{"compound": "pair of neutral Ta and Bi atoms in vacuum", "system": "lowest state found, referenced to the free atoms", "method": "scalar-relativistic PBE0", "remark": "not checked against measurements; lacks spin-orbit coupling, which matters here", "interaction energy (1.2 Å apart) [eV]": 150.0, "interaction energy (1.3 Å apart) [eV]": 99.81, "interaction energy (1.4 Å apart) [eV]": 66.27, "interaction energy (1.5 Å apart) [eV]": 43.98, "interaction energy (1.6 Å apart) [eV]": 29.04, "interaction energy (1.8 Å apart) [eV]": 11.53}
{"compound": "amorphous phase of In-Ga-Zn-O with 1:3:6 cation stoichiometry", "system": "O atom (of a hydroxyl; neighbours Ga at 1.99 Å (which has 4 O), Zn at 2.03 Å (4 O), Zn at 2.15 Å (4 O); H at 0.969 Å; 0.97 Å from the defect) at interstitial H (charge +1; as a hydroxyl; nearest metals Ga at 2.4 Å, Zn at 2.4 Å, Zn at 2.6 Å, Ga at 3.2 Å and Zn at 3.4 Å)", "method": "r²SCAN", "remark": "such values missed their lab check; a learned potential made the glass", "quadrupole coupling C_Q of ¹⁷O [MHz]": -6.30, "field-gradient asymmetry η": 0.37}